TiRh₅As (space group P4/mmm, tetragonal), Pd on the Rh site (Pd_Rh) (11-fold site), 1 of 20 replaced | DFT-HSE06 (remark: doubtful: the average over energy may be far from the value at the Fermi level itself, and can even change the other way) | N(E) within ~0.4 eV of EF: 0.503 states/eV per atom
Hf2ZrNbN4 (space group Pmm2), Ta substituting for Nb, 1 in 4 | BLYP | N(E) within ~0.4 eV of EF: 0.331 states/eV per atom
HfPd₆In (space group P4/mmm, tetragonal), neutral Pd-on-Hf antisite defect (Pd_Hf), 32-atom host supercell | SOGGA | N(E) within ~0.4 eV of EF: 0.711 states/eV per atom
La2Ta2O5Se2 (space group I4/mmm), neutral Se vacancy, 33-atom cell | DFT-r2SCAN | N(E) within ~0.4 eV of EF: 0.326 states/eV per atom
ScPt₂Sn (space group P6₃/mmc, hexagonal) | HISS | N(E) within ~0.4 eV of EF: 0.285 states/eV per atom
AgTeF6 (space group P-31c) | DFT-r2SCAN | N(E) within ~0.4 eV of EF: 0.211 states/eV per atom
MnTi3C2As2 (space group P3m1), N substituting for C (next to 3 Mn and 3 Ti), 1 in 8 | DFT-r2SCAN | N(E) within ~0.4 eV of EF: 0.393 states/eV per atom | spin polarization P close to the Fermi level: -13.66 % | M_tot per cell: 8.078 Bohr magnetons | largest on-site spin moment: 2.582 Bohr magnetons
LiBa₅Nb₄O₁₅ (space group R3̄m, rhombohedral), neutral O vacancy (V_O) (site 2 of 3), 25-atom host supercell | r2SCAN+rVV10 | N(E) within ~0.4 eV of EF: 0.205 states/eV per atom
Sc₂Pd₂Sn (space group P4/mbm, tetragonal), Sb on the Sn site (Sb_Sn), 1 of 6 replaced | DFT-PBEsol | N(E) within ~0.4 eV of EF: 0.560 states/eV per atom
molybdenum diphosphide (space group Cmc2₁, orthorhombic), Zr on the Mo site (Zr_Mo), 1 of 12 replaced | DFT (LDA) | N(E) within ~0.4 eV of EF: 0.229 states/eV per atom
Ti2ZnAl (space group P4/mmm), neutral C interstitial, 32-atom cell | DFT-HSE06 | N(E) within ~0.4 eV of EF: 0.612 states/eV per atom
W₃MoC₄ (space group P6̄m2, hexagonal), neutral C vacancy (V_C) (next to 3 Mo and 3 W), 32-atom host supercell | HISS | N(E) within ~0.4 eV of EF: 0.130 states/eV per atom
Mg₃La₄Ag (space group P4/mmm, tetragonal) | r2SCAN+SOC | N(E) within ~0.4 eV of EF: 0.987 states/eV per atom
NbSnS₂Se₂ (space group P3̄m1, trigonal), In on the Sn site (In_Sn), 1 of 4 replaced | DFT-r2SCAN | N(E) within ~0.4 eV of EF: 0.370 states/eV per atom
Cd₃HgS₄ (space group Pm3̄m, cubic) | mTASK | N(E) within ~0.4 eV of EF: 0.103 states/eV per atom
Nb5CrCN5 (space group Pm), Ta substituting for Nb (site 2 of 5), 1 in 10 | r2SCAN+rVV10 (remark: not the ground state) | N(E) within ~0.4 eV of EF: 0.370 states/eV per atom | spin polarization P close to the Fermi level: 6.15 % | M_tot per cell: 6.04 Bohr magnetons | largest on-site spin moment: 2.744 Bohr magnetons
HfTiCr6C4N4 (space group P-1) | HSEsol | N(E) within ~0.4 eV of EF: 0.217 states/eV per atom | energy relative to the composition-weighted average of HfCr₃C₂N₂ and TiCr₃C₂N₂ in their C2/m forms: 9.920 meV per atom
Ca₂Zn₃ (space group Immm, orthorhombic), Al on the Zn site (Al_Zn) (site 1 of 2), x_Al = 4.76% | DFT-r2SCAN | N(E) within ~0.4 eV of EF: 0.506 states/eV per atom
MgNiSi (space group I4/mmm, tetragonal), neutral Si vacancy (V_Si), 30-atom host supercell | DFT-PBEsol | N(E) within ~0.4 eV of EF: 0.503 states/eV per atom
Nb₂WAlC₂ (space group P6₃mc, hexagonal) | vdW-DF2 | N(E) within ~0.4 eV of EF: 0.408 states/eV per atom
ZrNiZn₃ (space group P1̄, triclinic) | DFT-r2SCAN | N(E) within ~0.4 eV of EF: 0.522 states/eV per atom
Zr₂Pd₉Ge (space group P4/mmm, tetragonal), Nb on the Zr site (Nb_Zr), 1 of 4 replaced | DFT-PBEsol (remark: doubtful: the average over energy may be far from the value at the Fermi level itself, and can even change the other way) | N(E) within ~0.4 eV of EF: 0.348 states/eV per atom
Ru₄IrCo₉ (space group P3m1, trigonal) | optPBE-vdW (remark: doubtful) | N(E) within ~0.4 eV of EF: 1.107 states/eV per atom | spin polarization P close to the Fermi level: -20.02 % | largest on-site spin moment: 1.627 Bohr magnetons
TaNbW₄Mo₂ (space group P4̄m2, tetragonal), neutral B interstitial (Bᵢ), 32-atom host supercell | r2SCAN+SOC | N(E) within ~0.4 eV of EF: 0.419 states/eV per atom